Calculated properties

crystal & symmetry & system & functional & result \\
\hline
ordered WSe1.75Te0.25 & P3m1, #156 & neutral tungsten vacancy (V_W) (site 3 of 4), supercell of 36 atoms & LDA & computed ε(lowest unoccupied) − ε(highest occupied) 0.000 eV \\
CdHgSeTe & R3m, #160 & - & PBE+D3 & computed ε(lowest unoccupied) − ε(highest occupied) 0.000 eV \\
Sn4GeS3Te2 & Cm, #8 & - & r2SCAN & computed ε(lowest unoccupied) − ε(highest occupied) 0.159 eV \\
Li3SrGaTe4 & P-43m, #215 & titanium at the gallium position (Ti_Ga), 1 of 4 replaced & PBE0 & computed ε(lowest unoccupied) − ε(highest occupied) 2.045 eV; maximum local spin moment 0.930 Bohr magnetons \\
Cu2In2S3Se & C2, #5 & neutral selenium on the sulfur site (Se_S) (site 1 of 2), supercell of 32 atoms & LDA & computed ε(lowest unoccupied) − ε(highest occupied) 0.000 eV \\
alpha-LiSiNO & - & neutral nitrogen vacancy (V_N), supercell of 32 atoms & PBE0@PBE & computed ε(lowest unoccupied) − ε(highest occupied) 2.344 eV; total spin moment m_s of the cell 1 Bohr magnetons; maximum local spin moment 0.170 Bohr magnetons \\
Bi3SbTe6 & Cm, #8 & arsenic at the tellurium position (As_Te) (site 1 of 6), 1 of 18 replaced & SCAN & computed ε(lowest unoccupied) − ε(highest occupied) 0.000 eV \\
BAl3P2As2 & P3m1, #156 & lead at the boron position (Pb_B), 1 of 4 replaced & TPSS & computed ε(lowest unoccupied) − ε(highest occupied) 0.000 eV \\
Mg3Sb2 & C2/m, #12 & neutral antimony interstitial (Sb_i), 30-atom simulation cell, -2% equibiaxial strain parallel to (10-10) & PBE & computed ε(lowest unoccupied) − ε(highest occupied) 0.000 eV \\
In4Al2As3Sb3 & P1, #1 & - & PBE & computed ε(lowest unoccupied) − ε(highest occupied) 0.000 eV \\
calcite-type MgCO3 & - & neutral carbon interstitial (C_i), supercell of 30 atoms & HSE06@PBE & computed ε(lowest unoccupied) − ε(highest occupied) 3.777 eV \\
Al3PAsSb & P3m1 & S substituting for P, 1 in 4 & LDA & computed ε(lowest unoccupied) − ε(highest occupied) 0.000 eV \\